Computed values

VAu7Cu8 (I4/mmm), middle pair
functional: r2SCAN
density of states within about 0.4 eV of the Fermi level: 0.379 states/eV per atom
spin polarisation near the Fermi level: 15.71 %
largest spin moment on one atom: 2.377 μB

tetragonal WPt6In (P4/mmm, no. 123), Sn on the In site (SnIn), 1 in 4
functional: HSE06
density of states within about 0.4 eV of the Fermi level: 0.509 states/eV per atom

orthorhombic Ti2Pd3 (Cmcm, no. 63), (010) surface, 9.4 Å film
functional: optPBE-vdW
density of states within about 0.4 eV of the Fermi level: 1.011 states/eV per atom

monoclinic Ti3C2O (C2/m, no. 12), neutral vacancy on the C sublattice (VC) (site 3 of 3), 36-atom cell
functional: PBEsol
density of states within about 0.4 eV of the Fermi level: 0.379 states/eV per atom

orthorhombic TaPbS2 (Cmcm, no. 63)
functional: SG4
density of states within about 0.4 eV of the Fermi level: 0.354 states/eV per atom

tetragonal Ti2PdSi2 (P4/mbm, no. 127)
functional: OFR2
density of states within about 0.4 eV of the Fermi level: 0.570 states/eV per atom

monoclinic IrPt2Al4 (C2/m, no. 12)
functional: r²SCAN+rVV10
density of states within about 0.4 eV of the Fermi level: 0.136 states/eV per atom

tetragonal Ba4Mg4PbGe3 (I4mm, no. 107)
functional: PBEsol
density of states within about 0.4 eV of the Fermi level: 0.214 states/eV per atom
shear modulus (Hill average): 22.87 GPa
Young's modulus (Hill average): 56.07 GPa
highest zone-centre vibration of the computed cell: 257.4 cm⁻¹
energy of mixing from BaMgPb and BaMgGe in the P4/nmm structure: 13.91 meV/atom
Poisson's ratio (Hill average): 0.226

orthorhombic TiCo2B4 (Immm, no. 71), neutral vacancy on the Co sublattice (VCo), 35-atom cell
functional: r2SCAN
density of states within about 0.4 eV of the Fermi level: 0.409 states/eV per atom

L12 FePd3, Sb on the Fe site (SbFe), 25% Sb
functional: r2SCAN
density of states within about 0.4 eV of the Fermi level: 0.685 states/eV per atom
spin polarisation near the Fermi level: -40.90 %
net spin moment of the cell: 13.28 μB
largest spin moment on one atom: 3.610 μB

L12 titanium trialuminide (Pm-3m, no. 221), Ru on the Ti site (RuTi), 11.1% Ru
functional: PBEsol
density of states within about 0.4 eV of the Fermi level: 0.544 states/eV per atom

rhombohedral TiInNi2O6 (R3, no. 146)
functional: PBEsol
density of states within about 0.4 eV of the Fermi level: 0.305 states/eV per atom
spin polarisation near the Fermi level: 37.44 %
largest spin moment on one atom: 1.137 μB
energy of mixing from InNiO3 and TiNiO3 in the R3c structure: 11.08 meV/atom

cubic MnCo2Ge (Fm-3m, no. 225), Li on the Mn site (LiMn), 1 in 8
functional: LDA
density of states within about 0.4 eV of the Fermi level: 0.516 states/eV per atom
spin polarisation near the Fermi level: 41.69 %
net spin moment of the cell: 34.04 μB
largest spin moment on one atom: 2.826 μB

tetragonal Sc5CSe4 (I4/m, no. 87), Br on the Se site (BrSe), 1 in 12
functional: HSE03
density of states within about 0.4 eV of the Fermi level: 0.424 states/eV per atom

cubic perovskite BaFeO3
functional: r²SCAN+rVV10
density of states within about 0.4 eV of the Fermi level: 0.156 states/eV per atom
largest spin moment on one atom: 3.364 μB

Ta3Mo5 (P4/mmm)
functional: PBEsol
density of states within about 0.4 eV of the Fermi level: 0.573 states/eV per atom